Computed values

ordered MgS₀.₇₅Te₀.₂₅ [R3m, #160] by DFT-PBEsol -> heat of formation -1.23 eV/atom
AuNi₅Sn₂ [I4/mmm, #139] by DFT-r2SCAN -> heat of formation -0.05 eV/atom
Li3SbSe4 [P-43m] by DFT-PBEsol -> heat of formation -0.67 eV/atom
Ta₃N₂ [R3̄c, #167] by MACE-MPA-0 (machine-learned potential) -> heat of formation -1.01 eV/atom
Hf₃Zr₃AuSn [R3, #146] by DFT (LDA) (remark: doubtful: it includes the strain energy of another functional's geometry) -> heat of formation -0.37 eV/atom
SrMgPdZn [R3m, #160] by MACE-MPA-0 (machine-learned potential) -> heat of formation -0.45 eV/atom
HgSnBiP [I2₁2₁2₁, #24] by DFT-HSE06 -> heat of formation 0.09 eV/atom
Na₃CrMo₂O₆ [C2/m, #12] by vdW-DF-C09 (remark: not the ground state; doubtful: it includes the strain energy of another functional's geometry) -> heat of formation -2.01 eV/atom
CdHgTe2 [P3m1] by rev-vdW-DF2 -> heat of formation -0.23 eV/atom
Mg₆Cu₂Pd [P3̄m1, #164] by DFT-PBEsol -> heat of formation -0.15 eV/atom
defect chalcopyrite CdAl2S4 [I-4] by DFT-r2SCAN -> heat of formation -1.18 eV/atom
cesium hexafluoroiodate(V) [R3̄m, #166] by PBEsol+D3(BJ) -> heat of formation -2.04 eV/atom